DFT results

r2SCAN with half a core hole gives an O atom (neighbours Ga at 1.91 Å (which has 5 O), Zn at 2.11 Å (4 O), In at 2.12 Å (6 O), In at 2.44 Å (6 O)) in InGaZnO4 in the amorphous phase (pristine, quenched model 7, 1 eV broadening, energies calibrated against the measured ZnO peak) (remark: such values missed their lab check; a learned potential made the glass) an onset of the O K-edge absorption (where the cross-section reaches 0.25 Mb) of 531.79 eV, a centroid of the O K-edge absorption (over 528 to 548 eV) of 538.40 eV, a peak energy of the O K-edge absorption (1st of 2 peaks) of 536.5 eV and a peak energy of the O K-edge absorption (2nd of 2 peaks) of 544.6 eV.